Simulation summary

With r2SCAN+U, we obtain for FeNaP<sub>2</sub>O<sub>7</sub>-II a Fe 3d electron count per atom (filled states) of 5.6, a Fe 3d-band center vs. VBM (occupied states) of -5.68 eV, a P 3p electron count per atom (filled states) of 1.1, a P 3p-band center vs. VBM (occupied states) of -5.25 eV, an O 2p electron count per atom (filled states) of 5.1 and an O 2p-band center vs. VBM (occupied states) of -2.88 eV.
Calculations on C<sub>19</sub>H<sub>14</sub>O<sub>2</sub>S<sub>3</sub> (space group P-1, no. 2) with r2SCAN+rVV10 yield a S 3p electron count per atom (filled states) of 3.8 and a S 3p-band center vs. VBM (occupied states) of -3.50 eV.
Calculations on CsHgAsSe3 (space group P21/c) with r2SCAN+rVV10 yield a Cs 5p electron count per atom (filled states) of 6.0, a Cs 5p-band center vs. VBM (occupied states) of -8.05 eV, a Hg 5d electron count per atom (filled states) of 9.9, a Hg 5d-band center vs. VBM (occupied states) of -6.47 eV, an As 4s electron count per atom (filled states) of 1.8 and an As 4s-band center vs. VBM (occupied states) of -10.53 eV.
With r²SCAN, we obtain for Rh<sub>2</sub>Ba<sub>2</sub>Ge (space group C2/c, no. 15) a Ge 4p electron count per atom (filled states) of 3.1 and an occupied Ge 4p band centre relative to E<sub>F</sub> of -2.84 eV.
Calculations on La2Pt15Ag2 (space group R-3m) with r²SCAN yield a La 5d electron count per atom (filled states) of 2.0, an occupied La 5d band centre relative to E<sub>F</sub> of -3.35 eV, a La 4f electron count per atom (filled states) of 0.2, an occupied La 4f band centre relative to E<sub>F</sub> of -2.17 eV, a Pt 5d electron count per atom (filled states) of 8.9 and an occupied Pt 5d band centre relative to E<sub>F</sub> of -3.27 eV.
Calculations on Mg<sub>6</sub>La<sub>2</sub>Ca (space group P6/mmm, no. 191) with r²SCAN yield a La 5d electron count per atom (filled states) of 3.0, an occupied La 5d band centre relative to E<sub>F</sub> of -1.28 eV, a La 4f electron count per atom (filled states) of 0.1 and an occupied La 4f band centre relative to E<sub>F</sub> of -0.68 eV.
With r2SCAN+rVV10, we obtain for PdTl<sub>2</sub>Cl<sub>4</sub> (space group P4/mmm, no. 123) a Tl 6s electron count per atom (filled states) of 2.0, a Tl 6s-band center vs. VBM (occupied states) of -3.59 eV, a Tl 6p electron count per atom (filled states) of 0.7, a Pd 4d electron count per atom (filled states) of 8.8, a Pd 4d-band center vs. VBM (occupied states) of -2.19 eV and a Cl 3p electron count per atom (filled states) of 5.4.
Calculations on VBaFrSe<sub>4</sub> (space group P2<sub>1</sub>/m, no. 11) with r2SCAN+rVV10 yield a Ba 5p electron count per atom (filled states) of 6.0, a Ba 5p-band center vs. VBM (occupied states) of -12.57 eV, a V 3d electron count per atom (filled states) of 3.8, a V 3d-band center vs. VBM (occupied states) of -2.27 eV, a Se 4p electron count per atom (filled states) of 4.8 and a Se 4p-band center vs. VBM (occupied states) of -1.90 eV.